Calculated properties

Within r²SCAN+rVV10 on rev-vdW-DF2 geometries, an ordered monolayer of the sulfonic acid C8H18O3S (R-SO3H → RSO3* + ½ H2, R = octyl) on clean nickel (111) surface (3.21 molecules per nm², 1 per cell) (remark: not checked against measurements) is found to have a ΔE_rxn per molecule (vs uncoated surface + gas, negative if favourable) of -2.07 eV and a φ (uncoated substrate) of 5.01 eV.
Within r²SCAN+rVV10 on rev-vdW-DF2 geometries, an ordered monolayer of the sulfonic acid C4H10O3S (R-SO3H → RSO3* + ½ H2, R = butyl) on clean copper (100) surface (3.94 molecules per nm², 1 per cell) (remark: not checked against measurements) is found to have a ΔE_rxn per molecule (vs uncoated surface + gas, negative if favourable) of -1.97 eV and a φ (uncoated substrate) of 4.66 eV.
Within rev-vdW-DF2, an ordered monolayer of the phosphonic acid C6H2F5O3P (R-PO(OH)2 → RPO3H* + ½ H2, R = pentafluorophenyl) on clean tungsten (110) surface (3.54 molecules per nm², 2 per cell) (remark: not checked against measurements) is found to have a ΔE_rxn per molecule (vs uncoated surface + gas, negative if favourable) of -2.99 eV, a monolayer formation energy per unit area from the uncoated surface and the gas (negative if favourable) of -10.6 eV/nm² and a φ (uncoated substrate) of 5.07 eV.
Within rev-vdW-DF2, an ordered monolayer of the carboxylic acid C13H23F3O2 (R-COOH → RCOO* + H*, R = 12,12,12-trifluorododecyl, H* on a surface anion) on clean rutile TiO2(110) (3.92 molecules per nm², 3 per cell) (remark: not checked against measurements; sensitive to the slab's thickness; not every molecule is bonded to the surface; protons moved, so the layer isn't quite the equation's product) is found to have a ΔE_rxn per molecule (vs uncoated surface + gas, negative if favourable) of -2.38 eV and a monolayer formation energy per unit area from the uncoated surface and the gas (negative if favourable) of -9.3 eV/nm².
Within rev-vdW-DF2, an ordered monolayer of the thiol C12H23F3S (R-SH → RS* + H*, R = 12,12,12-trifluorododecyl, H* on a surface anion) on bare w-ZnO(10-10) (2.39 molecules per nm², 2 per cell) (remark: not checked against measurements) is found to have a ΔE_rxn per molecule (vs uncoated surface + gas, negative if favourable) of -2.78 eV and a monolayer formation energy per unit area from the uncoated surface and the gas (negative if favourable) of -6.6 eV/nm².
An ordered monolayer of C6H6O (R-OH → RO* + ½ H2, R = phenyl) on clean aluminum (111) surface (4.15 molecules per nm², 2 per cell) was studied in rev-vdW-DF2 (remark: not checked against measurements; a thicker slab binds a little more weakly), where its ΔE_rxn per molecule (vs uncoated surface + gas, negative if favourable) equals -1.38 eV and its monolayer formation energy per unit area from the uncoated surface and the gas (negative if favourable) equals -5.7 eV/nm².
An ordered monolayer of the alcohol C8H18O (R-OH → RO* + ½ H2, R = octyl) on bare Rh(111) (4.02 molecules per nm², 1 per cell) was studied in BEEF-vdW on rev-vdW-DF2 geometries (remark: not checked against measurements), where its ΔE_rxn per molecule (vs uncoated surface + gas, negative if favourable) equals -0.56 eV and its φ (uncoated substrate) equals 5.35 eV.
Within optB88-vdW on rev-vdW-DF2 geometries, an ordered monolayer of the thiol C4H10S (R-SH → RS* + ½ H2, R = butyl) on bare Pd(111) (3.81 molecules per nm², 1 per cell) (remark: not checked against measurements; r2SCAN+rVV10's magnetism here may be an artefact) is found to have a ΔE_rxn per molecule (vs uncoated surface + gas, negative if favourable) of -1.96 eV.